Calculated properties

We ran HSE06 on r²SCAN geometries on an In atom (neighbours O at 2.05, 2.10, 2.14, 2.16 and 2.58 Å; nearest metal Zn at 3.07 Å; 2.85 Å from the defect) at an O vacancy holding two H (charge +1; as one H on metal and a hydroxyl; the missing O was bonded to 1 In, 1 Ga and 1 Zn; nearest metals Ga at 1.7 Å, Zn at 2.0 Å, Zn at 2.9 Å, In at 3.0 Å and In at 3.6 Å) in amorphous InGaZnO4 of low density (5.24 g/cm³) (remark: not checked against measurements; a learned potential made the glass; this method's Ga and In couplings were 30 to 70% too small in two measured radicals; the isotropic part lacks core polarization) and found that its isotropic part of the ¹¹⁵In hyperfine tensor is 307 MHz, its ¹¹⁵In HFCC (smallest-magnitude principal component) is 305 MHz, its intermediate-magnitude principal value of the ¹¹⁵In hyperfine tensor is 305 MHz and its ¹¹⁵In A-tensor principal value (largest by absolute value) is 311 MHz.